crystal  space group  system  theory  remark  energy of formation [eV]
SrMg2PtIn  I4mm  neutral Sr vacancy, 25-atom cell, from the pure elements  vdW-DF2  doubtful: it includes the strain energy of another functional's geometry  1.85
Ti₂Rh₉Zn  P4/mmm, No. 123  neutral rhodium antisite on the titanium site (Rh_{Ti}), 48-atom supercell, referenced to the pure elements  r2SCAN+D3(BJ)-ATM  -  2.65
GeSi₇  Pmn2₁, No. 31  neutral missing silicon atom (V_{Si}) (site 6 of 7), Si-rich limit, 32-atom supercell  hybrid DFT (HSE06)  doubtful: it includes the strain energy of another functional's geometry  4.11
Ge₃Si₁₃  C2, No. 5  neutral missing silicon atom (V_{Si}) (site 4 of 7), Ge-rich limit, 48-atom supercell  DFT (r2SCAN)  -  4.03
Al₂TaNbO₈  Cm, No. 8  neutral missing aluminum atom (V_{Al}) (site 1 of 2), 36-atom supercell, referenced to the pure elements  DFT (PBEsol)  -  13.13
FeCoAl  P3m1  neutral Fe-on-Co antisite (8-fold site), 36-atom cell, from the pure elements  hybrid DFT (HSE06)  doubtful: it includes the strain energy of another functional's geometry  -0.47
SrAuSi  P3m1, No. 156  neutral missing gold atom (V_{Au}), 54-atom supercell, referenced to the pure elements  r2SCAN+D4+SOC  doubtful: it includes the strain energy of another functional's geometry  2.42
FeCo₆Ge  P6̄m2, No. 187  neutral hydrogen interstitial (Hᵢ), 24-atom supercell, referenced to the pure elements  DFT (r2SCAN)  -  -0.04